DFT results

GaRh₂O₆ (No. 136) by r2SCAN → mean net atomic charge of Ga from Bader analysis 2.04 e, mean net atomic charge of Rh from Bader analysis 1.78 e, mean net atomic charge of O from Bader analysis -0.94 e
Pd₄PtAu₅ (No. 2) by r2SCAN → mean net atomic charge of Pd from Bader analysis 0.09 e, mean net atomic charge of Pt from Bader analysis -0.14 e, mean net atomic charge of Au from Bader analysis -0.04 e
SbH2Cl6 (C2/c) by r²SCAN+rVV10 → mean net atomic charge of Sb from Bader analysis 1.93 e, mean net atomic charge of H from Bader analysis 0.35 e, mean net atomic charge of Cl from Bader analysis -0.44 e
Li3CeBi2 (P-3m1) by r2SCAN → mean net atomic charge of Li from Bader analysis 0.86 e, mean net atomic charge of Ce from Bader analysis 1.52 e, mean net atomic charge of Bi from Bader analysis -2.05 e
cubic SrVO₃ (No. 221) by r²SCAN+U → mean net atomic charge of Sr from Bader analysis 1.63 e, mean net atomic charge of V from Bader analysis 2.19 e, mean net atomic charge of O from Bader analysis -1.27 e
C₂₄H₂₄Cl₂N₈O₄Pt (No. 2) by r²SCAN+rVV10 → mean net atomic charge of Pt from Bader analysis 0.84 e, mean net atomic charge of C from Bader analysis 0.42 e, mean net atomic charge of O from Bader analysis -1.24 e, mean net atomic charge of N from Bader analysis -1.31 e, mean net atomic charge of H from Bader analysis 0.25 e, mean net atomic charge of Cl from Bader analysis -0.78 e
Th₄PdPt₃ (No. 25) by r2SCAN → mean net atomic charge of Th from Bader analysis 1.75 e, mean net atomic charge of Pd from Bader analysis -1.49 e, mean net atomic charge of Pt from Bader analysis -1.84 e
K₃PbPu₃S₈ (No. 166) by r²SCAN+rVV10 → mean net atomic charge of K from Bader analysis 0.82 e, mean net atomic charge of Pb from Bader analysis 1.01 e, mean net atomic charge of Pu from Bader analysis 1.94 e, mean net atomic charge of S from Bader analysis -1.16 e
Mg₂Ru₂Sn (No. 127) by r2SCAN → mean net atomic charge of Mg from Bader analysis 1.57 e, mean net atomic charge of Ru from Bader analysis -1.50 e, mean net atomic charge of Sn from Bader analysis -0.13 e
ZrIr₅ (No. 65) by r2SCAN → mean net atomic charge of Zr from Bader analysis 1.86 e, mean net atomic charge of Ir from Bader analysis -0.37 e
Ta₂Nb₃Ru (No. 65) by r2SCAN → mean net atomic charge of Ta from Bader analysis -0.03 e, mean net atomic charge of Nb from Bader analysis 0.45 e, mean net atomic charge of Ru from Bader analysis -1.29 e
Zr₃As₂P (No. 71) by r2SCAN → mean net atomic charge of Zr from Bader analysis 1.70 e, mean net atomic charge of As from Bader analysis -1.61 e, mean net atomic charge of P from Bader analysis -1.88 e
Cu11P3 (Amm2) by r2SCAN → mean net atomic charge of Cu from Bader analysis 0.17 e, mean net atomic charge of P from Bader analysis -0.64 e
C₁₀H₈Cl₂MnN₂ (No. 50) by r²SCAN+rVV10 → mean net atomic charge of N from Bader analysis -1.35 e, mean net atomic charge of H from Bader analysis 0.10 e, mean net atomic charge of Mn from Bader analysis 1.45 e, mean net atomic charge of C from Bader analysis 0.20 e, mean net atomic charge of Cl from Bader analysis -0.75 e
Co₅PdPt₂ (No. 139) by r2SCAN → mean net atomic charge of Co from Bader analysis 0.38 e, mean net atomic charge of Pd from Bader analysis -0.29 e, mean net atomic charge of Pt from Bader analysis -0.82 e
Tm10Mn13C18 (I-43m) by r2SCAN → mean net atomic charge of Tm from Bader analysis 1.82 e, mean net atomic charge of Mn from Bader analysis 0.58 e, mean net atomic charge of C from Bader analysis -1.43 e
Mg3Co2O7 (Cmc21) by r²SCAN+U → mean net atomic charge of Mg from Bader analysis 1.76 e, mean net atomic charge of Co from Bader analysis 1.66 e, mean net atomic charge of O from Bader analysis -1.23 e
TlErTe2 (R-3m) by r²SCAN+rVV10 → mean net atomic charge of Tl from Bader analysis 0.50 e, mean net atomic charge of Er from Bader analysis 1.78 e, mean net atomic charge of Te from Bader analysis -1.14 e
Sr₂AuAl₇ (No. 115) by r2SCAN → mean net atomic charge of Sr from Bader analysis 1.33 e, mean net atomic charge of Au from Bader analysis -2.14 e, mean net atomic charge of Al from Bader analysis -0.07 e
Pt₃CuBe₂ (No. 123) by r2SCAN → mean net atomic charge of Pt from Bader analysis -1.21 e, mean net atomic charge of Cu from Bader analysis 0.36 e, mean net atomic charge of Be from Bader analysis 1.64 e
Ti(IO₃)₂F₂ (No. 4) by r²SCAN+rVV10 → mean net atomic charge of Ti from Bader analysis 2.46 e, mean net atomic charge of I from Bader analysis 2.81 e, mean net atomic charge of O from Bader analysis -1.11 e, mean net atomic charge of F from Bader analysis -0.71 e
Ba₄InTe₅ (No. 79) by r²SCAN+rVV10 → mean net atomic charge of Ba from Bader analysis 1.41 e, mean net atomic charge of In from Bader analysis 0.70 e, mean net atomic charge of Te from Bader analysis -1.26 e
MnNi₂Rh₃ (No. 65) by r2SCAN → mean net atomic charge of Mn from Bader analysis 0.86 e, mean net atomic charge of Ni from Bader analysis 0.13 e, mean net atomic charge of Rh from Bader analysis -0.37 e
La₃Ir₄Al₇ (No. 12) by r2SCAN → mean net atomic charge of La from Bader analysis 1.44 e, mean net atomic charge of Ir from Bader analysis -3.43 e, mean net atomic charge of Al from Bader analysis 1.34 e